trigonal ordered Sr$_{0.25}$Ca$_{0.75}$Ag (P3m1) | PET-OMat-S (machine-learned potential) | Hill shear modulus: 9.29 GPa | aggregate Young's modulus Y (VRH): 24.45 GPa | C$_{11}$: 52.84 GPa | C$_{12}$: 33.64 GPa | C$_{13}$: 15.16 GPa | C$_{33}$: 16.54 GPa
tetragonal CrRh$_{2}$Pb intermetallic (I4/mmm), biaxially strained by +2% in the (001) plane | r2SCAN meta-GGA | a-axis lattice constant: 4.250 Å | lattice parameter c: 7.176 Å | crystallographic density D$_{x}$: 11.91 g/cm³ | mean nearest-neighbor separation: 2.781 Å | minimum first-shell distance around Cr: 2.781 Å | longest Cr–neighbour distance in the first coordination sphere: 3.005 Å
FePd2Cu (I4/mmm), spins parallel | r²SCAN+SOC | calculated energy band gap: 0.0 eV
Gd2CN2O2 (P-3m1) | HSE06 hybrid DFT | calculated energy band gap: 5.0 eV
RuB (P-6m2), -1.6% uniaxial strain along [11-20] | DFT (PBEsol) | cell volume per atom: 10 Å³/atom
tetragonal WAl$_{2}$OF$_{5}$ (I4mm), same cell size and shape as WTl$_{2}$OF$_{5}$ | r2SCAN meta-GGA | mean nearest-neighbor separation: 2.064 Å | mean bond length between the Al site and its 12 nearest neighbours: 3.100 Å
monoclinic CdSnSTe (Cm) | DFT (PBEsol) | ΔE$_{f}$: -0.4 eV atom⁻¹
simple cubic Si | PBEsol+SOC | density of states within about 0.2 eV of the Fermi energy: 0.425 states/eV per atom
hexagonal CdNi$_{5}$ intermetallic (P$\bar{6}$2m) | MS-PBEl | magnetization M: 0.4 Bohr magnetons per atom
Sr2GaP2O8F2 (P21/c), +0.75% biaxial strain in the (001) plane | r2SCAN meta-GGA | min. optical phonon freq. at Γ (imag. as negative): 60.57 cm^-1
trigonal V$_{2}$MoSe$_{2}$Te$_{4}$ (P3m1) | r²SCAN+rVV10 | cell volume per atom: 25 Å³/atom
triclinic CH$_{3}$N$_{3}$O$_{2}$Se (P$\bar{1}$), at a pressure of 4 GPa | r²SCAN+D3(BJ) | min. optical phonon freq. at Γ (imag. as negative): 55.49 cm^-1